Compound & Space group & Theory & Remark & Total magnetic moment per atom [μB/atom] \\
\hline
W2O5 & C2/c & r2SCAN+U & - & 0.00 \\
W3Mo3S20 & Pm & vdW-DF-cx & - & 0.00 \\
orthorhombic BaRb$_{2}$GeTe$_{4}$ & P2$_{1}$2$_{1}$2$_{1}$, orthorhombic & r2SCAN+rVV10 & - & 0.00 \\
rhombohedral Rb$_{7}$Pb$_{7}$O$_{12}$B & R3, rhombohedral & DFT (r2SCAN) & - & 0.00 \\
tetragonal PdPbO$_{2}$ & I4/mmm, tetragonal & DFT (r2SCAN) & - & 0.00 \\
trigonal Nb$_{5}$Ti & P$\bar{3}$m1, trigonal & r2SCAN+rVV10 & - & 0.15 \\
rhombohedral Nd$_{7}$Ba$_{2}$P$_{6}$ & R$\bar{3}$m, rhombohedral & r2SCAN+rVV10 & 4f moments left out & 0.00 \\
tetragonal Be$_{3}$BAs$_{4}$ & I$\bar{4}$2m, tetragonal & DFT (r2SCAN) & - & 0.00 \\